DFT results

| Formula | Space group | Case | Theory | Remark | Result |
|---|---|---|---|---|---|
| Li3IrO4 | P-1 | - | AM05 | - | largest local magnetic moment (spin contribution) 0.972 μ_B |
| Pd$_3$In(0001) surface | P6$_3$/mmc | 9.1 Å film | PBEsol | - | surface energy per unit area 1.46 J m⁻² |
| LiSr$_4$Ta$_2$NbO$_{12}$ | I4/mmm | - | vdW-DF-C09 | doubtful: it includes the strain energy of another functional's geometry | heat of formation -3.26 eV per atom |
| Ta$_4$NbMo$_2$C$_7$ | Cm | - | r2SCAN+rVV10 | - | DOS near E$_F$ (about ±0.4 eV) 0.380 states/eV per atom |
| Pt$_4$Ni$_2$GeSi$_2$ | Pm | $\mathrm{Sb_{Si}}$ (site 2 of 2), 1 in 8 | PET-OMat-S (machine-learned potential) | - | energy of substitution 1.85 eV |
| Ti$_6$RhCu(100) surface | I4/mmm | 10.6 Å film | PBEsol | - | work function 4.12 eV |
| LaNi$_2$Ga | - | (10$\bar{1}$0) slab, about 11 Å thick (on the ordered crystal's own axes), with Lu for the outermost La | PBEsol | - | DOS near E$_F$ (about ±0.2 eV) 0.804 states/eV per atom |
| Pt$_2$NiCu$_3$(110) surface | C2/m | 10.1 Å film | r²SCAN | - | work function 4.73 eV |
| Zr$_4$CoNi | I422 | $\mathrm{Co_{Ni}}^{0}$, 24-atom cell | N12 | - | DOS near E$_F$ (about ±0.4 eV) 1.260 states/eV per atom |
| Ta$_3$Pt$_4$ | - | (110) slab, about 7 Å thick, with Nb for the outermost Ta | r²SCAN | - | DOS near E$_F$ (about ±0.2 eV) 0.590 states/eV per atom |
| V$_4$C$_3$ | Cmmm | $\mathrm{C_{i}}^{0}$, 28-atom cell, C-rich | r²SCAN | - | defect formation enthalpy ΔH$_f$ -0.98 eV |
| Ga$_7$AlAs$_7$Sb | R3m | $\mathrm{V_{Ga}}^{0}$ (site 4 of 7), 48-atom cell | HSE06 | - | calculated HOMO-LUMO gap 0.000 eV |
| Hf$_2$RuAl$_3$ | R$\bar{3}$m | - | TPSS | - | DOS near E$_F$ (about ±0.4 eV) 0.763 states/eV per atom |
| Zr$_2$V$_3$Cr | R$\bar{3}$m | $\mathrm{Ti_{V}}$, 1 in 12 | HSE06 | - | energy of substitution 0.30 eV |
| Mg$_4$Pd$_5$Bi(110) surface | P4/mmm | 9.1 Å film | r²SCAN | - | work function 4.13 eV |
| CdHg$_2$S$_3$ | Cc | - | HSE06 | - | calculated VBM–CBM gap 0.96 eV |
| ordered BaSe$_{0.5}$Te$_{0.5}$ | P4/mmm | $\mathrm{V_{Te}}^{0}$, 32-atom cell, from the pure elements | r²SCAN | - | defect formation enthalpy ΔH$_f$ 4.53 eV |
| YSc$_2$RhAl$_3$Si$_2$ | Amm2 | $\mathrm{V_{Rh}}^{0}$, 36-atom cell, from the pure elements | SCAN+rVV10 | doubtful: it includes the strain energy of another functional's geometry | defect formation enthalpy ΔH$_f$ 4.13 eV |
| BaPb$_2$Br$_3$I$_3$ | P$\bar{6}$ | - | PET-OMat-S+D3(BJ) (machine-learned potential) | - | G$_{VRH}$ 13.96 GPa; Hill Young's modulus E$_H$ 36.83 GPa; Γ-point frequency of the computational cell's topmost phonon branch 134.2 cm^-1; ν$_{VRH}$ 0.319; isotropic aggregate V$_P$ 2.846 km/s; aggregate shear-wave velocity V$_S$ 1.466 km/s |
| Fe$_{14}$AlSi | P4/mmm | $\mathrm{Cr_{Fe}}$ (site 3 of 5), 1 in 28 | SevenNet-0 (machine-learned potential) | - | energy of substitution -0.09 eV |
| D019 Mg3Y | P63/mmc | neutral Mg interstitial, 24-atom cell, Y-rich | r²SCAN | - | defect formation enthalpy ΔH$_f$ 1.63 eV |
| PbVAsO$_6$ | P312 | - | PBEsol | - | heat of formation -1.71 eV per atom |
| MnFe$_3$PdNi | Pm | - | r2SCAN+rVV10 | - | DOS near E$_F$ (about ±0.4 eV) 0.655 states/eV per atom; spin polarisation near the Fermi level -59.35 % |
| K$_2$PdF$_3$Cl | Amm2 | $\mathrm{Cu_{Pd}}$, 1 in 4 | r²SCAN | - | energy of substitution -0.69 eV |